formula  space group  case  functional  remark  result
Pd$_{4}$Y$_{3}$Mg  P4/mmm  $\mathrm{B_{i}}^{×}$, 32-atom cell  r2SCAN  -  mean density of states in a window of roughly ±0.4 eV centred on E$_{F}$ 0.487 states/eV per atom
Ti3FeIr2  P4/mmm  (101) surface, 5.6 Å film  HSE06  -  calculated electronic band gap 0.0 eV
AgZr$_{2}$S$_{4}$  Fd$\bar{3}$m  $\mathrm{Se_{S}}$, 1 in 32  r2SCAN+D3(BJ)-ATM  -  mean density of states in a window of roughly ±0.4 eV centred on E$_{F}$ 0.396 states/eV per atom
MnSrTeO$_{6}$  P312  $\mathrm{O_{i}}^{×}$, 27-atom cell, from the pure elements  r2SCAN+rVV10  -  defect formation energy 1.7 eV
RhCs$_{2}$F$_{4}$Cl$_{2}$  I4/mmm  (100) slab, 6.9 Å film  SevenNet-l3i5 (machine-learned potential)  -  surface energy per unit area 0.1 J/m²
Zr$_{4}$N$_{5}$  I4/m  (100) slab, 3.6 Å film  HSE06  doubtful: it includes the strain energy of another functional's geometry  surface energy per unit area 1.5 J/m²
Sc$_{2}$SbO$_{2}$  I4/mmm  $\mathrm{Bi_{Sb}}$, 1 in 5  PBEsol  -  mean density of states in a window of roughly ±0.4 eV centred on E$_{F}$ 0.129 states/eV per atom
La$_{2}$C$_{2}$N$_{4}$ClF  Pm  -  PBEsol  -  heat of formation -1.5 eV atom⁻¹
Cd$_{3}$Mg$_{2}$Se$_{3}$Te$_{2}$  R3m  (11$\bar{2}$0) slab, 6.6 Å film  PET-MAD-S 1.6 (machine-learned potential)  -  surface energy per unit area 0.4 J/m²
Pd$_{12}$Sc$_{3}$Sb  P4/mmm  $\mathrm{V_{Pd}}^{×}$ (site 5 of 5), 32-atom cell, from the pure elements  r2SCAN+SOC  doubtful: it includes the strain energy of another functional's geometry  defect formation energy 1.3 eV
V$_{2}$MgO$_{4}$  I4$_{1}$/amd  $\mathrm{Pb_{V}}$, 1 in 8  r2SCAN  -  mean density of states in a window of roughly ±0.4 eV centred on E$_{F}$ 0.336 states/eV per atom; spin polarization ratio near the Fermi energy 10.61 %; net μ$_{spin}$ per cell 1.045 Bohr magnetons; maximum local spin moment 1.581 Bohr magnetons
ScSr$_{2}$O$_{3}$Cl  P4/nmm  -  PBEsol  -  calculated largest gap near E$_{F}$ 3.918 eV; calculated gap between the highest occupied and lowest unoccupied levels 3.918 eV
Ga4Al2N3P3  P2  neutral Al vacancy (site 2 of 2), 24-atom cell  r2SCAN  -  maximum atomic displacement in the host lattice 0.592 Å
W$_{2}$BaO$_{6}$  C2/m  $\mathrm{K_{Ba}}$, 1 in 4  r2SCAN-L  doubtful: it includes the strain energy of another functional's geometry  substitution energy E$_{sub}$ 3.2 eV
PtIrBa$_{6}$  R$\bar{3}$  (10$\bar{1}$0) slab, 11.0 Å film  PBEsol  -  mean density of states in a window of roughly ±0.2 eV centred on E$_{F}$ 0.840 states/eV per atom
ZrHf$_{5}$C$_{4}$N$_{2}$  P3m1  $\mathrm{Cl_{C}}$ (site 1 of 4), 1 in 16  PBEsol  -  substitution energy E$_{sub}$ 2.7 eV